Simulation summary

Within hybrid DFT (HSE06), an atomically thin sheet of ordered SiAs0.5P0.5 (in-plane strain: +2%, biaxial) is found to have a calculated minimum direct energy gap of 2.392 eV.
Within DFT (r2SCAN), Ge3Hf3N8 (space group P-6, #174) is found to have an average high-frequency dielectric constant of 5.447 and a n_∞ (orientational average) of 2.334.